Calculated properties

MoS3 in Pnma, +2.4% biaxial strain in the (001) plane, other dimensions held | DFT (r2SCAN) | theoretical band gap 0.92 eV
SiGe₄C₃ in I4̄2m, tetragonal | hybrid DFT (HSE06) | volume 14.0 Å³/atom
GaIn4AsSb4 in Cm | MACE-MPA-0 (machine-learned potential) | bulk modulus 44 GPa
ordered W₀.₅Mo₀.₅CrC in Pm, monoclinic | HSE03 | density of states within about 0.2 eV of the Fermi level 0.560 states/eV per atom
ordered Cs₀.₄Na₀.₆Br in C2/m, monoclinic | SCAN (remark: doubtful: it includes the strain energy of another functional's geometry) | formation energy -1.96 eV/atom
Al₂LiAgO₄ (aluminum lithium silver oxide) in P6̄m2, hexagonal | SevenNet-l3i5 (machine-learned potential) | lowest optical phonon at the zone centre (negative if imaginary) -188.5 cm⁻¹
Sr2RhCoSi2 in P-4m2, +3.6% biaxial strain in the (001) plane | PET-OMat-S (machine-learned potential) | energy relative to the unstrained cell 13.77 meV/atom | mean in-plane stress, positive in tension 3.448 GPa
GeSi₁₃ in Cm, monoclinic, under an applied pressure of 1.5 GPa | HSE06@PBE | theoretical smallest direct gap 1.283 eV
CAl₄Cl₆O in R3m, rhombohedral | HSE06+D3 | volume 27.4 Å³/atom
ScPdAs2 in P4/nmm | DFT (PBEsol) | density of states within about 0.2 eV of the Fermi level 0.675 states/eV per atom | shear modulus (Hill average) 45.10 GPa | Young's modulus (Hill average) 118.5 GPa | elastic constant C11 160.2 GPa | elastic constant C12 85.51 GPa | elastic constant C13 76.86 GPa
Ti₂CoPt₂Si₄ (titanium cobalt platinum silicide) in P3̄m1, trigonal | MACE-MPA-0 (machine-learned potential) | lowest optical phonon at the zone centre (negative if imaginary) 54.42 cm⁻¹
MgBe₂Zn₂S₅ (magnesium beryllium zinc sulfide) in R3m, rhombohedral | SevenNet-l3i5 (machine-learned potential) | bulk modulus 77 GPa